CsGdNiO3 in Cmcm, orthorhombic was studied in r2SCAN+U, where its computed minimum direct band gap equals 2.39 eV.
Li4CaCu3F12 in Im-3 was studied in DFT-HSE06, where its computed minimum direct band gap equals 5.74 eV.
Ca2AgGaF8 in Cmmm, orthorhombic was studied in DFT-HSE06, where its computed minimum direct band gap equals 4.77 eV and its computed E_g (with SOC) equals 4.43 eV.
Within DFT-HSE06, TiVO3 in R-3 is found to have a computed minimum direct band gap of 1.91 eV.
RbNpO2(NO3)3 in R-3c, rhombohedral was studied in r2SCAN+U, where its computed minimum direct band gap equals 1.99 eV and its computed E_g (with SOC) equals 1.61 eV.
Cs3CoBr5 in I4/mcm, tetragonal was studied in DFT-HSE06, where its computed minimum direct band gap equals 4.08 eV.
SbAsS3 in Pnma, orthorhombic was studied in DFT-HSE06, where its computed minimum direct band gap equals 2.02 eV, its computed E_g (with SOC) equals 1.87 eV and its computed minimum direct band gap with spin-orbit coupling equals 1.98 eV. In the lab, SbAsS3 (amorphous) shows an optical gap of 1.87 eV (film, 298 K, indirect allowed Tauc fit, after 532 nm laser illumination, optical transmission).
KRuO4 in I41/a was studied in DFT-r2SCAN, where its computed minimum direct band gap equals 0.38 eV.
Within DFT-r2SCAN, CuAsO2 in C2 is found to have a computed minimum direct band gap of 2.27 eV.
Na2CeNiF8 in P-1 was studied in DFT-HSE06, where its computed minimum direct band gap equals 3.00 eV.
CaSb4O4(SO4)2(OH)2·2H2O in C2/c, monoclinic was studied in DFT-HSE06, where its computed minimum direct band gap equals 4.94 eV, its computed E_g (with SOC) equals 4.90 eV and its computed minimum direct band gap with spin-orbit coupling equals 4.90 eV.
Cs2HgCl4 in Pnma was studied in DFT-HSE06, where its computed minimum direct band gap equals 4.23 eV, its computed E_g (with SOC) equals 4.22 eV and its computed minimum direct band gap with spin-orbit coupling equals 4.22 eV.
Within DFT-HSE06, ordered Rb1.5Na0.5SeO3 in P-3m1, trigonal is found to have a computed minimum direct band gap of 5.68 eV and a computed E_g (with SOC) of 5.49 eV.
Within DFT-HSE06, Pb2V2O5(SeO3)2 in P-1, triclinic is found to have a computed minimum direct band gap of 3.70 eV, a computed E_g (with SOC) of 3.63 eV and a computed minimum direct band gap with spin-orbit coupling of 3.68 eV. Experimentally, Pb2V2O5(SeO3)2 (triclinic) has a band gap of 2.39 eV.
Within r2SCAN+rVV10, Tl2PmSmSe4 in P2/m, monoclinic (remark: 4f levels left out) is found to have a computed minimum direct band gap of 1.42 eV, a computed E_g (with SOC) of 1.29 eV and a computed minimum direct band gap with spin-orbit coupling of 1.38 eV.
Within DFT-HSE06, K4BeAs2 in R-3m, rhombohedral is found to have a computed minimum direct band gap of 1.63 eV and a computed E_g (with SOC) of 1.57 eV.
C11H11ClN2O in P21, monoclinic was studied in DFT-HSE06, where its computed minimum direct band gap equals 3.61 eV and its computed E_g (with SOC) equals 3.61 eV.
Within DFT-HSE06, KS6Br in P-1, triclinic is found to have a computed minimum direct band gap of 3.45 eV and a computed E_g (with SOC) of 3.20 eV.
Rb3K3PbBr8 in R-3m, rhombohedral was studied in DFT-HSE06, where its computed minimum direct band gap equals 4.89 eV, its computed E_g (with SOC) equals 4.13 eV and its computed minimum direct band gap with spin-orbit coupling equals 4.25 eV.
Within r2SCAN+rVV10, C4H6F4Li2N2O11S4 in P-1, triclinic is found to have a computed minimum direct band gap of 3.91 eV.
Within DFT-HSE06, YNiF5 in C2/c, monoclinic is found to have a computed minimum direct band gap of 6.41 eV.
CsAgMoCl6 in P312, trigonal was studied in DFT-HSE06, where its computed minimum direct band gap equals 1.30 eV.
NZP-type BaZr4(PO4)6 was studied in DFT-HSE06, where its computed minimum direct band gap equals 6.46 eV and its computed E_g (with SOC) equals 6.43 eV.
Within DFT-HSE06, Ba2BiGaO6 in Fm-3m is found to have a computed minimum direct band gap of 0.31 eV, a computed E_g (with SOC) of 0.35 eV and a computed minimum direct band gap with spin-orbit coupling of 0.35 eV.